First-principles data

With RPBE-D3//r2SCAN+rVV10, we obtain for NH2 adsorbed on GaAs(110) with one OH on each top Ga and one H on each top As (undissociated, 0.74 molecules/nm²) (remark: not checked against measurements; the surface is metastable, as it has a lower form; at best metastable, as a reacted form is lower in r2SCAN+rVV10; a bond of the surface opens) an adsorption energy (negative if bound) of -0.91 eV. With rev-vdW-DF2, we obtain for cesium ad-atom on a free-standing single sheet of hexagonal BN (remark: the electrons may not be bound; the conduction band edge is a weakly bound state; such values missed their lab check) a transition level below conduction band (+1/0) of 1.75 eV. With HSE06-D3(BJ)//r2SCAN+rVV10, we obtain for the etch step (*O)3Si(OH) + H2O(g) + H2O(g) → (*O)2Si(OH)2 + *OH + H2O(g) (H2O breaking the Si-O back bond, with a second H2O as the proton's relay) on (10-10) α-quartz SiO2 bearing 7.6 vicinal OH groups per nm² (1.31 nm² slab model) (remark: not checked against measurements) a co-adsorption energy of both molecules before reaction (negative if bound) of -1.26 eV, a reaction energy (from the separated reactants to the separated products) of 1.84 eV, a reaction energy (from the separated reactants to the separated products, at the best site found) of -0.02 eV and a reaction energy (from the separated reactants to the adsorbed products, before desorption) of 1.12 eV. With HSE06 on r2SCAN geometries, we obtain for crystalline InGaZnO4 (R3m) at a substitutional Lu doping level of 1.4×10²¹/cm³ (Zn-site fraction 11.1%) (non-SOC calculation, crystal with distinct Ga and Zn layers, ordered array of charge-neutral dopants, undoped lattice constants from r2SCAN) (remark: not checked against measurements) a Fermi level above the conduction band edge (undoped host with as many electrons in rigid bands) of 1.329 eV and a density of states at the Fermi level (undoped host with as many electrons in rigid bands) of 2e+21 per eV per cm³. Calculations on an In atom (bonded to 5 O; to 6 O without the defect; 2.23 Å from the defect) at an O vacancy (charge +2; the missing O was bonded to 2 In and 2 Zn; nearest metals Zn at 1.7 Å, In at 2.2 Å, In at 2.3 Å, Zn at 2.9 Å and Zn at 3.2 Å) in amorphous In-Zn oxide (In:Zn = 1:2) with r²SCAN (remark: such values missed their lab check, which had only other elements; a learned potential made the glass) yield a quadrupole coupling C_Q of ¹¹⁵In of 218 MHz and a field-gradient asymmetry η of 0.30. With PBEsol ΔSCF on r2SCAN+rVV10 geometries, we obtain for a C atom (bonded to 2 H, N and C; one of 4 alike) of intact adsorbed Hf(NEtMe)4 on clean (001) face of TiSi2 in the C54 structure (surface coverage 0.64 nm⁻²) (remark: not checked against measurements; the thin slab distorts; the surface is metastable, as it has a lower form; the hole is probably overscreened in this small cell; a charge-transfer final state, so the main line may lie higher) a core-level C 1s binding-energy shift (relative to C bonded to 2 H, N and C in gaseous Hf(NEtMe)4, after adding the adsorbate-free surface's work function) of -0.37 eV. Calculations on a Ta–H defect pair (Ta_{Hf}–H_{i}) in baddeleyite-type hafnia (global-minimum configuration found for each charge state) with HSE (remark: not checked against measurements) yield a lowest principal value of the elastic dipole (positive if it expands the crystal) (charge 0) of -5.6 eV, a middle principal value of the elastic dipole (positive if it expands the crystal) (charge 0) of -1.8 eV and a highest principal value of the elastic dipole (positive if it expands the crystal) (charge 0) of 0.1 eV. Calculations on AlH2 adspecies on the Al termination of NiAl(100) with rev-vdW-DF2 yield a shortest bond from adsorbate Al to surface Al of 2.70 Å, a shortest bond from adsorbate H to surface Al of 1.69 Å and a longest Al-H bond length within the adsorbate of 1.80 Å. With transition-state theory on PBEsol with r2SCAN+rVV10's prefactor, we obtain for an In adatom on Nb(110) (remark: the same calculation in r2SCAN+rVV10 missed its lab check on barriers) a rate per path of hopping in the easiest direction (25 °C) of 4.6e+09 s⁻¹, a rate per path of hopping in the easiest direction (100 °C) of 1.4e+10 s⁻¹ and a rate per path of hopping in the easiest direction (250 °C) of 5e+10 s⁻¹. With r2SCAN molecular dynamics, we obtain for one impact of a neutral 50 eV Ar atom on (100) face of Si0.5Ge0.5 with a dimer reconstruction of 2×1 periodicity and one chemisorbed chlorine per dimer atom (normal incidence, aim point 0.1 Å from the highest-lying Si, line–atom distances 0.64 Å (Cl, 1.9 Å above top) and 0.10 Å (Si, at top), 0 K slab, depth = distance below the highest host atom, negative when above) (remark: one trajectory, not a mean) a gain in potential energy (at 599.2 fs) of 18.73 eV. Calculations on the splitting of adsorbed CHC into adsorbed C2 and one hydrogen adatom on Si-terminated NbSi2(10-12) with silicon predeposited at an areal density of 11.7 atoms/nm² (lateral cell area: 1.53 nm²) with harmonic transition-state theory on r2SCAN+rVV10//rev-vdW-DF2 (remark: the same calculation in rev-vdW-DF2 missed its lab check on clean surfaces' barriers; the surface itself rearranges; the layer has a lower arrangement that the search missed; the barrier may be too high, as the path starts above the reactants' lowest state; a lower path, on which other bonds change too, may exist) yield a log10 of the forward rate constant in s⁻¹ (200 °C) of -6.1, a log10 of the forward rate constant in s⁻¹ (300 °C) of -2.5 and a log10 of the forward rate constant in s⁻¹ (400 °C) of 0.0. With rev-vdW-DF2, we obtain for an ordered monolayer of the phosphonic acid C12H27O3P (R-PO(OH)2 → RPO3* + H2, R = dodecyl) on bare Al(111) (4.15 molecules per nm², 2 per cell) (remark: not checked against measurements) a work function of the uncoated surface of 4.23 eV. Calculations on magnesium at the symmetric [001] tilt boundary Σ13 (510) of bcc molybdenum (with 1.32 solute atoms per square nanometre) with r²SCAN (remark: this method missed its lab check) yield a segregation energy from its most stable site in bulk Mo (negative if bound) (most stable site) of -0.81 eV. With DD-r2SCAN, we obtain for a Pt dopant on an Al site (Pt_{Al}) in AlN (aluminum nitride) (net magnetization 1 μB (q = -2), 0 μB (q = -3)) a transition level above valence band (-2/-3) of 4.83 eV and a transition level below conduction band (-2/-3) of 1.81 eV. With ωB97X-D3(BJ), we obtain for the HfI4···Si(OH)(CH3)(OSiH3)2 reactant complex leading to Hf(OSi(CH3)(OSiH3)2)I3 and HI in the gas phase (singlet; second reactant: a molecular model of a silanol beside a methyl; surface modeled: a low-k organosilicate) a H-I Mayer bond order (bond that the reaction forms) of 0.00. With r2SCAN-D4//ωB97X-D3(BJ), we obtain for the gas-phase protolytic release of EtCpH from (EtCp)Rh(CO)2 by HCOOH, leaving Rh(HCOO)(CO)2 (EtCpH: 1-ethylcyclopentadiene) (remark: the same calculation in ωB97M-V missed its lab check on transition metals' reaction enthalpies) a reaction enthalpy at 298 K of 63.9 kJ/mol. With r2SCAN+rVV10, we obtain for the reaction Si-Si + HBr → Si-Br + H-Si of one molecule with one Si-Si bond in amorphous SiOₓ with x = 1.75 (modelled as Si40O70) (at one 2.3 Å bond picked for a low product, with the attacked Si bonded to 3 O and 1 Si, and the leaving Si to 3 O and 1 Si at angles of 110°, 110° and 111° to the bond, with the molecule beside it, before it reacts) (remark: the glass is a bond-switching model) a Bader charge of the attacked Si of 2.60 e, a Bader charge of the leaving Si of 2.46 e, a Bader charge of the molecule's Br of -0.11 e and a Bader charge of the transferred H of 0.16 e. With r²SCAN, we obtain for F on O's site in amorphous In-Ga-Zn oxide (In:Ga:Zn = 2:3:1) (at an O site originally bonded to Ga at 1.86 Å, Zn at 2.05 Å, In at 2.10 Å, In at 2.30 Å) (remark: a learned potential made the glass; not checked against measurements; one site in one model) a Fermi level, counted upwards from the conduction band minimum, at which the ion takes two electrons and parts into a neutral O vacancy and a distant ion (charge +1) of 0.61 eV. Calculations on a Ca–F defect pair (Ca_{Ga}–F_{N}) in GaN (gallium(III) nitride) (charge +1, atom: Ca with 3 N at 2.21 to 2.24 Å and 1 F at 2.22 Å, part of the defect) with r2SCAN ΔSCF (remark: such values missed their lab check, which had only other elements) yield a core-level Ca 2p binding-energy shift (relative to Ca on Ga's site at charge -1) of 1.62 eV, an initial-state part of the Ca 2p shift (relative to Ca on Ga's site at charge -1) of 1.61 eV and a final-state (screening) part of the Ca 2p shift (relative to Ca on Ga's site at charge -1) of 0.01 eV. With r2SCAN on HSE06 geometries, we obtain for a Fe dopant on a Mg site (Fe_{Mg}) in MgO (magnesia) (charge +2, spin 2, about D4h symmetry, nucleus: Mg with 6 O at 2.05 to 2.16 Å, 3.01 Å from the atom with the most spin, mean of 8 alike) a quadrupole coupling eQVzz/h of ²⁵Mg of 2.38 MHz and a net spin on the atom (in its Voronoi cell) of 0.001 electrons. With RPBE at r2SCAN's lattice, we obtain for B on C's site next to Cl on C's site in 4H-SiC (space group P63mc) (4H polytype, charge -2, C1 symmetry) a mean distance from B to 4 Si neighbours (for the defect's B) of 1.897 Å. With RPBE//rev-vdW-DF2, we obtain for Al(N(CH3)2) adsorbed on Al/Rh-terminated RhAl(110) precovered with 11.9 Al per nm² (lateral cell area: 1.01 nm²) (remark: the same calculation in rev-vdW-DF2 missed its lab check on clean surfaces) a formation energy (against Al(s), CH4(g), NH3(g) and H2(g)) of 1.47 eV and a change in adsorption energy from the clean surface (positive if weaker) of 0.71 eV. With r2SCAN on r2SCAN+rVV10 geometries, we obtain for a surface Ru atom (bonded to 9 Ru, and to O and C of the adsorbate; level with the adsorbate-free surface's top heavy atom; one of 4 alike) beside intact adsorbed dicobalt hexacarbonyl tert-butylacetylene on bare Ru(0001) surface (surface coverage 0.63 nm⁻²) (remark: partly dissociated, with a bond stretched by over 18%) a Bader charge of Ru (ground state) of 0.17 e and a Bader charge of Ru (with the core hole, counting its charge) of -0.13 e. With rev-vdW-DF2, we obtain for solid La(thd)3(C7H10N2) (C7H10N2 has SMILES CN(C)c1ccncc1) (molecular crystal in P21, 2 formula units in the primitive cell, hypothetical structure modelled on the Sm analogue) a mean La-O bond length of 2.436 Å, a mean La-N bond length of 2.673 Å, a shortest intermolecular C-H contact of 2.68 Å, a shortest intermolecular H-H contact of 2.12 Å, a shortest intermolecular C-C contact of 3.38 Å and a shortest intermolecular La-C contact of 4.29 Å.